Calculated properties

[PBE0-D3(BJ)] the gas-phase reaction Sc(OAc)3 → Sc(OAc)2 + OAc: d_reactant(Sc-O), leaving ligand = 2.123 Å, summed Wiberg-Mayer bond order to the departing ligand = 0.79, atoms-in-molecules (AIM) charge on the leaving ligand in the reactant = -0.73 e, non-ZPE-corrected dissociation energy to fragments in their unrelaxed geometries = 592 kJ mol⁻¹
[PBE0-D3(BJ)] gas-phase reaction ScCl3(OH2) → ScCl3 + H2O: d_reactant(Sc-O), leaving ligand = 2.178 Å, summed Wiberg-Mayer bond order to the departing ligand = 0.34, relaxed force constant of the dissociating bond = 101 N/m, atoms-in-molecules (AIM) charge on the leaving ligand in the reactant = 0.06 e, non-ZPE-corrected dissociation energy to fragments in their unrelaxed geometries = 130 kJ mol⁻¹